Calculated properties

Q: What does rev-vdW-DF2 give for substitutional Sc at the Co site 0.2 Å below the Al/Co-terminated CoAl(110) surface (Sc relaxes off the site)?
A: The Sc height above the topmost atoms of the clean surface is 0.74 angstrom, the deviation of the scandium atom from the regular lattice position is 0.94 angstrom, the minimum Sc–Al interatomic distance is 2.72 angstrom, the minimum Sc–Co interatomic distance is 2.89 angstrom, the partial charge on Sc from Bader analysis is 1.18 e and the Δr_max (host atoms) is 0.20 angstrom.